tetragonal HfZr2Ag(110) (P4/mmm) (6.7-Å-thick slab) was studied in HSE06 hybrid DFT (remark: doubtful: it includes the strain energy of another functional's geometry), where its surface energy equals 1.8 J/m2.
Within SOGGA, a (110) film of SrFeN2 (thickness t ≈ 9 Å (ordered-cell indices), As substitution at the outermost N sites) is found to have a work function of 3.1 eV.
A Sn_{Ga} center (site 2 of 3) in orthorhombic Ca2Au3Ga4Al (C222) (sublattice concentration 1/12) was studied in GGA-PBEsol, where its density of states within about 0.4 eV of the Fermi level equals 0.391 states/eV per atom.
Within GGA-PBEsol, ZrAuCu (P-6m2) (remark: without LO-TO splitting) is found to have a highest zone-center phonon of 208 cm-1.
Within optPBE-vdW, a neutral N interstitial in SrLaAuGe (F-43m) (32-atom cell, from the pure elements) (remark: doubtful: it includes the strain energy of another functional's geometry) is found to have a formation energy of -0.5 eV.
A Pb_{In} center (next to 1 P and 3 Sb) in monoclinic In3Ga3PSb5 (Cm) (sublattice concentration 1/9) was studied in optB88-vdW, where its computed gap between filled and empty levels equals 0.000 eV.
Within PBEsol+DMFT, rhombohedral Sc6MnZnN2 (R32) is found to have a largest lasting moment of a d shell in the paramagnet of 3.330 μB and a largest instantaneous moment of a d shell of 3.515 μB.
Within r2SCAN+SOC, a S_{Te} center (site 3 of 3) in trigonal Zr5Te6 (P-3m1) (sublattice concentration 1/18) is found to have a density of states within about 0.4 eV of the Fermi level of 0.548 states/eV per atom.
Within rVV10, monoclinic ordered PtS1.25Te0.75 (Pm) is found to have a computed band gap of 0.0 eV.
rhombohedral yttrium(III) selenide(10-11) (R-3c) (8.8-Å-thick slab) was studied in TASK, where its electron affinity equals 3.5 eV.
Within HSE06 hybrid DFT, a Hg_{Zn} center in orthorhombic ordered Mg0.75Zn0.25O (Imm2) (sublattice concentration 1/8) is found to have a computed widest gap near the Fermi level of 3.484 eV and a computed gap between filled and empty levels of 3.484 eV.
Within BEEF-vdW, the (10-11) surface of Co2AgSn4 (R-3m) (10.7 Å film) is found to have a work function of 4.5 eV.
orthorhombic BaEu2NiO5(100) (Immm) (3.8-Å-thick slab) was studied in r2SCAN meta-GGA (remark: doubtful: the cell isn't fully relaxed), where its density of states within about 0.2 eV of the Fermi level equals 0.586 states/eV per atom, its spin polarisation near the Fermi level equals 100 % and its largest spin moment on one atom equals 6.224 μB.
An I_{Se} center in 2H-tantalum diselenide (sublattice concentration 1/16) was studied in r2SCAN+D3(BJ) (remark: doubtful: the cells may differ in a second way, such as a distortion that only some of them made, so their differences needn't come from the stated change), where its substitution energy equals -0.1 eV.
Within MACE-MPA-0 (machine-learned potential), Hf5ZrN4O6 (Cm) is found to have a shear modulus (Hill average) of 81.88 GPa, a Young's modulus (Hill average) of 213.4 GPa and a Poisson's ratio (Hill average) of 0.303.
Within HSE06 hybrid DFT, a Zn_{In} center in tetragonal TaRu2In (P4/mmm) (sublattice concentration 1/8) (remark: doubtful: it includes the strain energy of another functional's geometry) is found to have a substitution energy of -0.4 eV.
tetragonal MgFeO2 (P4/mmm) was studied in PBEsol+DMFT, where its largest lasting moment of a d shell in the paramagnet equals 3.838 μB and its largest instantaneous moment of a d shell equals 3.858 μB.
Pb substituting for Al in InAlB4N6 (P3m1) (1 in 4) was studied in r2SCAN meta-GGA (remark: doubtful), where its net spin moment of the cell equals 0.125 μB and its largest spin moment on one atom equals 0.093 μB.
trigonal ordered Rb0.5Na0.5PbAs(11-20) (P3m1) (8.5-Å-thick slab) was studied in HISS, where its electron affinity equals 2.9 eV.
Within r2SCAN meta-GGA, the (010) surface of SrZnGa2 (Cmcm) (10.6 Å film) is found to have a surface energy of 0.7 J/m2.
Within GGA-PBEsol, monoclinic PbSi8C (Cm) is found to have a density of 3.788 g/cm³ and a mean distance from Pb to its 4 nearest neighbours of 2.583 Å.
Within GGA-PBEsol, a Cd_{Pt} center in moncheite (platinum ditelluride) (sublattice concentration 1/9) is found to have a density of states within about 0.4 eV of the Fermi level of 0.431 states/eV per atom.
A neutral H_{i} center in tetragonal CaIrSn3 (I4mm) (supercell size: 25 atoms) was studied in r2SCAN meta-GGA, where its largest shift of a host atom equals 0.367 Å.
monoclinic BaPtAuBiSb(100) (P21/m) (9.8-Å-thick slab) was studied in GGA-PBEsol, where its surface energy equals 0.6 J/m2.
Within r2SCAN meta-GGA, a Ca_{In} center in α-copper indium diselenide (sublattice concentration 1/8) is found to have a substitution energy of -1.8 eV.
A neutral Rh vacancy in YRhBi2 (P4/nmm) (32-atom cell, from the pure elements) was studied in BEEF-vdW (remark: doubtful: it includes the strain energy of another functional's geometry), where its formation energy equals 0.4 eV.
Within r2SCAN meta-GGA, rhombohedral In5N4P (R3m) is found to have a lattice constant a of 3.636 Å, a lattice constant c of 45.43 Å, a density of 6.330 g/cm³, a mean distance to the nearest neighbour of 2.197 Å and a shortest distance between two atoms of 2.146 Å.
Within DFT-LDA, a P_{Si} center (site 1 of 2) in trigonal NbMoSi2C4 (P3m1) (sublattice concentration 1/8) (remark: doubtful: it includes the strain energy of another functional's geometry) is found to have a substitution energy of 0.5 eV.
Within r2SCAN meta-GGA, orthorhombic CeAu2Ge2 (Fmmm) is found to have a computed band gap of 0.0 eV.
Within GGA-PBEsol, a Si_{Al} center (site 1 of 5) in trigonal ScAl5N6 (P3m1) (sublattice concentration 1/20) is found to have a substitution energy of 1.6 eV.
Within r2SCAN+rVV10, a Te_{Nb} center in tetragonal yttrium niobate (10% Te doping) is found to have a net spin moment of the cell of 1 μB and a largest spin moment on one atom of 0.167 μB.
rhombohedral NbBSe (R-3m) was studied in DFT-LDA, where its density of states within about 0.2 eV of the Fermi level equals 0.247 states/eV per atom.